Calculated properties

At the r2SCAN+rVV10 level, the reaction Si-OH + H2S → Si-SH + H2O of one molecule with one Si-OH bond in amorphous SiO2 with one OH group to six Si (modelled as Si36O75H6) (at one 1.61 Å bond picked for a low transition state, with the attacked Si bonded to 4 O, and the leaving O to 1 H and 1 Si at an angle of 119° to the bond, before the molecule comes) (remark: the glass is a bond-switching model) shows a Bader charge on Si at the site of attack of 3.26 e and a Bader charge on the leaving O atom of -1.46 e. At the r2SCAN+rVV10 level, the reaction Si-O + CH3OH → Si-OCH3 + H-O of one molecule with one Si-O bond in organosilicate glass (SiCOH) with one methyl group to each Si (modelled as Si22C22O33H66) (at one 1.62 Å bond picked as typical, with the attacked Si bonded to 3 O and 1 C, and the leaving O to 2 Si at an angle of 132° to the bond, at the transition state) (remark: the glass is a bond-switching model) shows a Bader charge on Si at the site of attack of 3.16 e, a Bader charge on the leaving O atom of -1.55 e, a QTAIM charge of the molecule's O atom of -1.34 e and an AIM charge on the hydrogen atom being transferred of 0.65 e. According to r2SCAN+rVV10, the reaction Si-N + HCl → Si-Cl + H-N of one molecule with one Si-N bond in amorphous Si4O5N2 (at one 1.73 Å bond picked as typical, with the attacked Si bonded to 2 O and 2 N, and the leaving N to 3 Si at angles of 123° and 125° to the bond, before the molecule comes) (remark: a learned potential made the glass) has a Bader charge on Si at the site of attack of 3.19 e and a Bader charge on the leaving N atom of -2.32 e. At the r2SCAN+rVV10 level, the reaction Si-CH3 + HBr → Si-Br + CH4 of one molecule with one Si-CH3 bond in organosilicate glass (SiCOH) in porous form (methyl:Si = 2:3, cell formula Si27C18O45H54) (at one 1.84 Å bond picked as typical, with the attacked Si bonded to 3 O and 1 C, and the leaving C to 3 H and 1 Si at angles of 110°, 110° and 112° to the bond, before the molecule comes) (remark: the glass is a bond-switching model) shows a Bader charge on Si at the site of attack of 3.16 e and a Bader charge on the leaving C atom of -0.74 e.